Simulation summary

GGA-PBEsol run on TiFe3Al2 [P4/mmm], -3.6% biaxial strain in the (001) plane, other dimensions held finished: average nearest-neighbor distance ⟨d_NN⟩ = 2.423 angstrom, minimum first-shell coordination distance d_min of Ti = 2.432 angstrom, distance from Ti to its farthest first-shell neighbor = 2.432 angstrom
r²SCAN run on Cd3SnS3Se [P4/mmm, tetragonal], same cell size and shape as Cd3ZnS3Se finished: average nearest-neighbor distance ⟨d_NN⟩ = 2.701 angstrom, average nearest-neighbor distance at the 6-coordinate Sn site = 2.720 angstrom
HSE run on LaNiO6Br [P312, trigonal], same cell size and shape as LaNiO6I finished: average nearest-neighbor distance ⟨d_NN⟩ = 1.901 angstrom, average nearest-neighbor distance at the 6-coordinate Br site = 1.791 angstrom
HSE06+D3 run on C4H10N2O2 [Pnma, orthorhombic], (100)-plane biaxial strain: +1.6%, cell clamped out of plane finished: average nearest-neighbor distance ⟨d_NN⟩ = 1.111 angstrom, minimum first-shell coordination distance d_min of O = 1.263 angstrom, distance from O to its farthest first-shell neighbor = 1.263 angstrom
r²SCAN run on Ag2ZnSiO4 [Pc, monoclinic], (001)-plane biaxial strain: +1.6%, cell clamped out of plane finished: average nearest-neighbor distance ⟨d_NN⟩ = 1.862 angstrom, minimum first-shell coordination distance d_min of Si = 1.641 angstrom, distance from Si to its farthest first-shell neighbor = 1.651 angstrom
r2SCAN+D3(BJ) run on Pt3TeS3Se2 [P3m1, trigonal], (0001)-plane biaxial strain: -3%, cell clamped out of plane finished: average nearest-neighbor distance ⟨d_NN⟩ = 2.443 angstrom, minimum first-shell coordination distance d_min of Pt = 2.401 angstrom, distance from Pt to its farthest first-shell neighbor = 2.593 angstrom
r²SCAN run on CdZn5Se2Te4 [P3m1, trigonal], same cell size and shape as MgZn5Se2Te4 finished: average nearest-neighbor distance ⟨d_NN⟩ = 2.570 angstrom, average nearest-neighbor distance at the 4-coordinate Cd site = 2.763 angstrom
r²SCAN run on Cs2CuTlF6 [Fm-3m, cubic], same cell size and shape as Rb2CuTlF6 finished: average nearest-neighbor distance ⟨d_NN⟩ = 2.252 angstrom, average nearest-neighbor distance at the 12-coordinate Cs site = 3.080 angstrom